Simulation summary

Calculations on ZnTi2N MAX phase with r2SCAN yield an axial thermal expansivity (1/a)(da/dT) at 300 K of 6.4 10⁻⁶/K, an αb (300 K) of 6.4 10⁻⁶/K and a c-axis CTE at 300 K of 11.8 10⁻⁶/K.

Calculations on TaTiO4 (space group I41md) with r2SCAN+U yield an axial thermal expansivity (1/a)(da/dT) at 300 K of 2.1 10⁻⁶/K, an αb (300 K) of 2.1 10⁻⁶/K and a c-axis CTE at 300 K of 5.9 10⁻⁶/K.